bare m-ZrO2(-111) surface, Cl atom (bonded to Ta; Cl-Ta 2.32 Å) of intact adsorbed TaCl5, areal coverage of 0.75 per square nanometer by r2SCAN+rVV10 → z − z(top heavy atom of the adsorbate-free surface) 4.1 Å
amorphous oxide of In and Zn in the atomic ratio 1:5, O atom (of a hydroxyl; neighbours Zn at 2.01 Å (which has 4 O), Zn at 2.06 Å (4 O), In at 2.17 Å (5 O); H at 0.999 Å; 1.0 Å from the defect) at an O vacancy holding two H (charge +2; as one H on metal and a hydroxyl; the missing O was bonded to 4 Zn; nearest metals Zn at 1.9 Å, Zn at 2.0 Å, Zn at 2.2 Å, Zn at 2.4 Å and Zn at 2.7 Å) by DFT (r2SCAN) (remark: not checked against measurements; a learned potential made the glass; without the cell's charged background, about 0.2 eV higher per unit of positive charge; with the core hole its sign may differ) → O 1s binding energy shift without final-state effects, relative to the O average in the defect-free film 0.80 eV, ΔE_B(O 1s, initial state) with respect to the same site in the defect-free cell 0.85 eV
normal Si-O bond close to the Si(001)/HfO2 interface, 0.4 Å into the Si from interface 1, the upper (001) face of Si against HfO2, total charge 0, reaction: among the atoms of Si-O + HF, a step that breaks Si-O, Hf-O, O-Hf, O-H, Hf-F, Hf-O, O-Hf, Hf-O and Hf-F and forms Si-F, O-H, O-Hf, O-Hf, Hf-O, Hf-O and O-Hf by HISS (remark: one path at one site in one model; may include a change elsewhere in the stack; not checked against measurements) → formation energy of the initial state from the neutral site and gas-phase HF -0.87 eV, energy of the final state with respect to the neutral site plus free HF 1.63 eV
gallium(III) nitride, Mo_i, charge +1, spin 1/2, about C3v symmetry, nucleus: Ga with 4 N at 1.93 to 1.95 Å, 3.78 Å from the atom with the most spin, mean of 3 alike by hybrid DFT (HSE06) → N↑ − N↓ in the atom's Voronoi cell 0.003 electrons, s-orbital spin population in the atom's PAW sphere 0.001 electrons, p contribution to the site's PAW-sphere spin magnetisation 0.003 electrons
2H-tungsten disulphide (P63/mmc), Cl_S, μ_tot(q = +1) = 0 μB, μ_tot(q = 0) = 1 μB by HISS + one-dimensional multiphonon theory with HSE06 coupling (remark: the carrier changes its orbital on the way; such values missed their lab check badly, and real capture can be far faster) → direct non-radiative multiphonon capture cross-section for holes at 300 K, defect initially in charge state 0 5.4e-19 cm²
gallium(III) phosphide, P_Ga, charge +1, spin 1/2, about C3v symmetry, nucleus: Ga with 4 P at 2.36 Å, 5.87 Å from the atom with the most spin, mean of 3 alike by PBEsol on HSE06 geometries (remark: the isotropic part lacks core polarization) → gallium-69 contact hyperfine constant 46.2 MHz, ⁶⁹Ga anisotropic hyperfine parameter b (A∥ = a + 2b) 1.93 MHz
amorphous mixed oxide of indium, gallium and zinc in the atomic proportions 4:1:1, In atom (bonded to 6 O at 2.09 to 2.24 Å), pristine structure from quench run 6 by r2SCAN with semicore states (remark: such values missed their lab check, which had only other elements; a learned potential made the glass) → ¹¹⁵In C_Q 73 MHz
interstitial H in amorphous In-Hf-Zn oxide (In:Hf:Zn = 3:1:2), 145-atom sample no. 4, Fermi level at the conduction band minimum, against ½H2 by DD-PBE0 (remark: a learned potential made the glass; not checked against measurements; includes a lasting rearrangement of the glass) → minimum formation energy across sites in the -1 charge state (O–H configuration with two electrons trapped nearby) -0.36 eV
tantalum metal (P42/mnm), Li_i migration by PBEsol on r2SCAN geometries (remark: not checked against measurements; activation energies built on it missed their lab check) → migration energy along [001] 0.76 eV, E_m (3D) 0.81 eV
adsorbed cyclo[C(CH3)CH2CH2CHCH] on Al-terminated ZrAl3(110) in the D0₂₃ structure by RPBE//rev-vdW-DF2 (remark: the same calculation in rev-vdW-DF2 missed its lab check) → formation energy ΔE_f with respect to gaseous CH4 and H2 6.35 eV
C on N's site with added H near the interface of Si3N4 on the polar faces of GaN, 1.4 Å into the GaN from interface 1, the Ga face, (0001), of GaN against Si3N4 by hybrid DFT (HSE06) (remark: one site in one model; its depth differs with its charge) → net spin moment, q = 0 0.00 μ_B
WO2(C2H5)Cl(a) → WO2Cl(a) + C2H5(a) on the tungsten (110) surface by r2SCAN+rVV10//rev-vdW-DF2 (remark: the same calculation in rev-vdW-DF2 missed its lab check) → activation barrier relative to the adsorbed reactant 0.56 eV
4H-SiC (P63mc), Mg on Si's site next to a vacancy of Si, on the quasi-cubic site of Si and the quasi-cubic site of Si, net spin 0 μB at charge 0 and 1 μB at charge -1, in a metastable form at charge -1 by hybrid DFT (HSE06) (remark: the same atoms are lower as another defect; the spin is unsure; may be a broken-symmetry spin state; such barriers missed their lab check, and real ones can be far lower) → electron capture barrier E_b (classical, CCD, initial charge state q = 0) 2.37 eV, Marcus barrier height for electron trapping at the defect with charge 0 0.81 eV, Marcus activation energy for hole capture by the defect in charge state -1 1.03 eV
α-cristobalite SiO2(101) with a single-silanol density of 4.9 nm⁻², band of the O-H stretch of OH bonded to Hf and Si (one mode per cell) at the reacting site after the step O-HfCl3* + MeNH2 → O-HfCl2(NHMe)* + HCl (earlier: HfCl4 binds at O-H and loses Cl as HCl), in-plane cell area of 1.6 nm² by rev-vdW-DF2 (remark: the product may have lower forms) → average length of the stretching bonds 0.981 Å
outward diffusion of N at the Al-terminated Al3Ta(110) surface, 1.4 N atoms/nm², from its most stable site 2.15 to 5 Å deep to that up to 2.15 Å deep by RPBE on rescaled rev-vdW-DF2 geometries (remark: not checked against measurements) → overall barrier height excluding zero-point energy 1.03 eV
m-hafnium dioxide, Sr_Hf, charge -1, spin 1/2, about C1 symmetry, nucleus: Sr with 7 O at 2.28 to 2.48 Å, part of the defect, 2.38 Å from the atom with the most spin by hybrid DFT (HSE06) (remark: this charge is never the stable one; the isotropic part lacks core polarization) → strontium-87 Fermi-contact hyperfine coupling -16.9 MHz, b(⁸⁷Sr) (hyperfine convention A∥ = a + 2b) -5.53 MHz